Ti2VC3 (space group C2/m)
functional: DFT (r2SCAN)
magnetic moment: 0.00 μB/atom

CaMgSe2 (space group R-3m)
functional: DFT (r2SCAN)
magnetic moment: 0.00 μB/atom

orthorhombic PbZnTi2 (space group Cmmm, No. 65)
functional: DFT (r2SCAN)
magnetic moment: 0.00 μB/atom

Mg7TiO9 (space group I4/mcm)
functional: hybrid DFT (HSE06)
magnetic moment: 0.00 μB/atom

monoclinic Nb4Sn3PbO12F4 (space group P2/c, No. 13)
functional: r²SCAN+rVV10
magnetic moment: 0.00 μB/atom

triclinic Ta2Hf6BaSb4S24 (space group P1, No. 1)
functional: DFT (r2SCAN)
magnetic moment: 0.00 μB/atom

cubic AlInNaKF6 (space group F-43m, No. 216)
functional: r²SCAN+rVV10
magnetic moment: 0.00 μB/atom

ScV2O4 (space group R3m)
functional: DFT (r2SCAN)
remark: the magnetic order is undecided
magnetic moment: 0.14 μB/atom

Zr3Pt4 (space group R-3)
functional: DFT (r2SCAN)
magnetic moment: 0.00 μB/atom

orthorhombic AlAsO4 (space group C222_1, No. 20)
functional: DFT (r2SCAN)
magnetic moment: 0.00 μB/atom

monoclinic ThYLa2N4 (space group P2/c, No. 13)
functional: DFT (r2SCAN)
magnetic moment: 0.00 μB/atom

triclinic MgCuF6 (space group P-1, No. 2)
functional: r²SCAN+rVV10
magnetic moment: 0.00 μB/atom